formula & space group & method & remark & result \\
\hline
InGa4NAs4 & R3m & GGA-PBEsol & - & single-crystal elastic constant C44 35.37 GPa; Poisson's ratio (Voigt–Reuss–Hill average) 0.270; Vickers hardness predicted by an empirical model 6.243 GPa; v$_L$ (polycrystal) 4.856 km/s; transverse elastic wave velocity in the polycrystal 2.725 km/s; elastic Debye temperature θ$_D$ 326.8 K \\
HfZrSbAs & P-6m2 & PET-OMat-S (machine-learned potential) & - & single-crystal elastic constant C44 96.94 GPa; Poisson's ratio (Voigt–Reuss–Hill average) 0.279; v$_L$ (polycrystal) 4.607 km/s; transverse elastic wave velocity in the polycrystal 2.550 km/s; elastic Debye temperature θ$_D$ 300.6 K \\
MgAgCu & P4/nmm & PET-MAD-S 1.6 (machine-learned potential) & - & single-crystal elastic constant C44 58.43 GPa; Poisson's ratio (Voigt–Reuss–Hill average) 0.323; v$_L$ (polycrystal) 4.049 km/s; transverse elastic wave velocity in the polycrystal 2.070 km/s; elastic Debye temperature θ$_D$ 275.0 K \\
SrZn2Al2 & I4/mmm & PET-OMAD-S (machine-learned potential) & - & single-crystal elastic constant C44 48.94 GPa; Poisson's ratio (Voigt–Reuss–Hill average) 0.245; v$_L$ (polycrystal) 4.841 km/s; transverse elastic wave velocity in the polycrystal 2.813 km/s; elastic Debye temperature θ$_D$ 343.1 K \\
WIr$_2$Al & No. 123 & PET-MAD-S 1.6 (machine-learned potential) & - & single-crystal elastic constant C44 169.1 GPa; Poisson's ratio (Voigt–Reuss–Hill average) 0.238; v$_L$ (polycrystal) 4.996 km/s; transverse elastic wave velocity in the polycrystal 2.928 km/s; elastic Debye temperature θ$_D$ 398.7 K \\
Fe$_2$Co$_3$Pd & No. 156 & PET-OMat-S (machine-learned potential) & - & single-crystal elastic constant C44 45.97 GPa; Poisson's ratio (Voigt–Reuss–Hill average) 0.273 \\
Na$_2$BaSiSe$_4$ & No. 121 & GGA-PBEsol & - & single-crystal elastic constant C44 11.50 GPa \\
Li$_2$CdCoN$_2$ & No. 8 & SevenNet-l3i5 (machine-learned potential) & - & single-crystal elastic constant C44 18.12 GPa; Poisson's ratio (Voigt–Reuss–Hill average) 0.348; v$_L$ (polycrystal) 4.481 km/s; transverse elastic wave velocity in the polycrystal 2.165 km/s; elastic Debye temperature θ$_D$ 319.7 K \\
SrMn$_2$Si$_2$ & No. 69 & SevenNet-l3i5 (machine-learned potential) & - & single-crystal elastic constant C44 54.50 GPa; Poisson's ratio (Voigt–Reuss–Hill average) 0.192; v$_L$ (polycrystal) 5.170 km/s; transverse elastic wave velocity in the polycrystal 3.192 km/s; elastic Debye temperature θ$_D$ 401.6 K \\
Ba2In5Al2Ga & P-4m2 & PET-OMAD-S (machine-learned potential) & - & single-crystal elastic constant C44 1.96 GPa; Γ-point frequency of the computational cell's topmost phonon branch 273.5 cm-1; energy of mixing ΔE$_{mix}$ (reference states: Ba$_2$In$_5$Al$_3$ and Ba$_2$In$_5$Ga$_3$, both in space group P$\bar{4}$m2) -1.472 meV/atom; Poisson's ratio (Voigt–Reuss–Hill average) 0.417 \\
LaLuO$_2$Te & No. 107 & r²SCAN & - & single-crystal elastic constant C44 4.63 GPa; Poisson's ratio (Voigt–Reuss–Hill average) 0.367 \\
CoPt$_5$Ni$_4$ & No. 123 & SevenNet-0 (machine-learned potential) & - & single-crystal elastic constant C44 102.0 GPa; Poisson's ratio (Voigt–Reuss–Hill average) 0.362 \\
K$_2$CdGeSe$_4$ & No. 121 & PET-OMat-S (machine-learned potential) & - & single-crystal elastic constant C44 6.49 GPa; Poisson's ratio (Voigt–Reuss–Hill average) 0.287; v$_L$ (polycrystal) 2.854 km/s; transverse elastic wave velocity in the polycrystal 1.559 km/s; elastic Debye temperature θ$_D$ 168.2 K \\
infinite-layer SrCuO$_2$ & - & PET-OMAD-S (machine-learned potential) & - & single-crystal elastic constant C44 48.68 GPa; Poisson's ratio (Voigt–Reuss–Hill average) 0.268; v$_L$ (polycrystal) 5.933 km/s; transverse elastic wave velocity in the polycrystal 3.341 km/s; elastic Debye temperature θ$_D$ 471.4 K \\
RbPtO$_6$I & No. 149 & MACE-MPA-0 (machine-learned potential) & - & single-crystal elastic constant C44 11.87 GPa; Poisson's ratio (Voigt–Reuss–Hill average) 0.301; v$_L$ (polycrystal) 3.634 km/s; transverse elastic wave velocity in the polycrystal 1.939 km/s; elastic Debye temperature θ$_D$ 249.6 K \\
Nb$_5$W$_4$Mo & No. 123 & PET-OMAD-S (machine-learned potential) & - & single-crystal elastic constant C44 55.95 GPa; Poisson's ratio (Voigt–Reuss–Hill average) 0.368; v$_L$ (polycrystal) 4.763 km/s; transverse elastic wave velocity in the polycrystal 2.177 km/s; elastic Debye temperature θ$_D$ 287.1 K \\
Ti$_2$W$_2$AlC$_3$ & No. 187 & PET-MAD-S 1.6 (machine-learned potential) & - & single-crystal elastic constant C44 133.9 GPa; Poisson's ratio (Voigt–Reuss–Hill average) 0.255 \\
NbCr & No. 221 & GGA-PBEsol & - & single-crystal elastic constant C44 40.99 GPa; Poisson's ratio (Voigt–Reuss–Hill average) 0.368; v$_L$ (polycrystal) 6.061 km/s; transverse elastic wave velocity in the polycrystal 2.769 km/s; elastic Debye temperature θ$_D$ 382.5 K \\
LiSrBi & P4/nmm & PET-MAD-S 1.6 (machine-learned potential) & - & single-crystal elastic constant C44 31.51 GPa; Poisson's ratio (Voigt–Reuss–Hill average) 0.156; v$_L$ (polycrystal) 3.281 km/s; transverse elastic wave velocity in the polycrystal 2.094 km/s; elastic Debye temperature θ$_D$ 222.1 K \\
Co$_2$Pt$_2$Ni$_3$ & No. 160 & EAM (force field) & - & single-crystal elastic constant C44 54.12 GPa; Poisson's ratio (Voigt–Reuss–Hill average) 0.357; v$_L$ (polycrystal) 4.402 km/s; transverse elastic wave velocity in the polycrystal 2.078 km/s; elastic Debye temperature θ$_D$ 303.9 K \\
Co$_4$Pt & No. 87 & PET-OMat-S (machine-learned potential) & - & single-crystal elastic constant C44 126.7 GPa; Poisson's ratio (Voigt–Reuss–Hill average) 0.259; v$_L$ (polycrystal) 4.682 km/s; transverse elastic wave velocity in the polycrystal 2.668 km/s; elastic Debye temperature θ$_D$ 386.4 K \\
Y2Fe3Al & P63/mmc & MACE-MPA-0 (machine-learned potential) & - & single-crystal elastic constant C44 34.32 GPa; Poisson's ratio (Voigt–Reuss–Hill average) 0.287; v$_L$ (polycrystal) 4.867 km/s; transverse elastic wave velocity in the polycrystal 2.661 km/s; elastic Debye temperature θ$_D$ 343.3 K \\
Sc$_4$In$_3$N$_7$ & No. 146 & MACE-MPA-0+D3(BJ) (machine-learned potential) & - & single-crystal elastic constant C44 113.5 GPa; Poisson's ratio (Voigt–Reuss–Hill average) 0.239 \\
PdNi$_2$Ge$_2$Si & No. 99 & MACE-MPA-0 (machine-learned potential) & - & single-crystal elastic constant C44 36.55 GPa; Poisson's ratio (Voigt–Reuss–Hill average) 0.357; v$_L$ (polycrystal) 4.649 km/s; transverse elastic wave velocity in the polycrystal 2.194 km/s; elastic Debye temperature θ$_D$ 303.8 K \\
Ca3Au2AgIn3 & P-62m & PET-OMat-S (machine-learned potential) & - & single-crystal elastic constant C44 31.22 GPa; Poisson's ratio (Voigt–Reuss–Hill average) 0.334; v$_L$ (polycrystal) 3.136 km/s; transverse elastic wave velocity in the polycrystal 1.567 km/s; elastic Debye temperature θ$_D$ 180.0 K \\
MgAg$_2$GeS$_4$ & No. 82 & PET-OMat-S (machine-learned potential) & - & single-crystal elastic constant C44 21.06 GPa; Poisson's ratio (Voigt–Reuss–Hill average) 0.362; v$_L$ (polycrystal) 4.380 km/s; transverse elastic wave velocity in the polycrystal 2.038 km/s; elastic Debye temperature θ$_D$ 240.7 K \\
Ti$_4$AgZn & No. 123 & PET-OMat-S (machine-learned potential) & - & single-crystal elastic constant C44 79.66 GPa; Poisson's ratio (Voigt–Reuss–Hill average) 0.297; v$_L$ (polycrystal) 5.318 km/s; transverse elastic wave velocity in the polycrystal 2.857 km/s; elastic Debye temperature θ$_D$ 370.6 K \\
Fe13Co2Ir & P4/mmm & PET-OMat-S (machine-learned potential) & - & single-crystal elastic constant C44 110.0 GPa; Γ-point frequency of the computational cell's topmost phonon branch 305.6 cm-1; energy of mixing ΔE$_{mix}$ (reference states: Fe$_{13}$Ir$_3$ and Fe$_{13}$Co$_3$, both in space group P4/mmm) 0.973 meV/atom; Poisson's ratio (Voigt–Reuss–Hill average) 0.264; v$_L$ (polycrystal) 5.493 km/s; transverse elastic wave velocity in the polycrystal 3.110 km/s \\
YTiVIr$_2$ & No. 22 & MACE-MPA-0 (machine-learned potential) & doubtful: it relaxed to a cell whose proportions differ from the given one's by over 8% & single-crystal elastic constant C44 39.93 GPa; Poisson's ratio (Voigt–Reuss–Hill average) 0.367; v$_L$ (polycrystal) 4.190 km/s; transverse elastic wave velocity in the polycrystal 1.919 km/s; elastic Debye temperature θ$_D$ 242.5 K \\
NiAl$_5$ & No. 164 & MEAM (force field) & - & single-crystal elastic constant C44 38.11 GPa; Poisson's ratio (Voigt–Reuss–Hill average) 0.350; v$_L$ (polycrystal) 6.134 km/s; transverse elastic wave velocity in the polycrystal 2.949 km/s; elastic Debye temperature θ$_D$ 397.6 K \\
CsAlBiH & No. 156 & r²SCAN & - & single-crystal elastic constant C44 14.36 GPa; Poisson's ratio (Voigt–Reuss–Hill average) 0.244; v$_L$ (polycrystal) 2.969 km/s; transverse elastic wave velocity in the polycrystal 1.727 km/s; elastic Debye temperature θ$_D$ 182.7 K \\
Zr3Ta2AlC2 & P3m1 & SevenNet-0 (machine-learned potential) & - & single-crystal elastic constant C44 40.79 GPa; Poisson's ratio (Voigt–Reuss–Hill average) 0.338; v$_L$ (polycrystal) 4.814 km/s; transverse elastic wave velocity in the polycrystal 2.380 km/s; elastic Debye temperature θ$_D$ 309.2 K \\